{"formula": "CaZn2PSb", "sg": "Pmmm", "xc": "PBE+D3(BJ)", "remark": "doubtful: it includes the strain energy of another functional's geometry", "formation energy per atom [eV per atom]": -0.39}
{"formula": "tetragonal barium calcium tin oxide (Ba₄CaSn₅O₁₅)", "sg": "#123", "xc": "PBEsol", "CBM effective mass [m_0]": 0.17}
{"formula": "monoclinic Ge₃Si", "sg": "#12", "case": "+1.6% biaxial strain in the (100) plane", "xc": "PET-OMAD-S (machine-learned potential)", "ΔE vs. the undeformed cell [meV per atom]": 5.394, "half-trace of the in-plane stress tensor (compression negative) [GPa]": 2.393}
{"formula": "alpha-CsPbI3", "sg": "Pm-3m", "xc": "PET-OMat-S (machine-learned potential)", "polycrystalline P-wave velocity [km/s]": 2.276, "vt (polycrystal) [km/s]": 1.191, "θD from the mean sound velocity [K]": 106.1}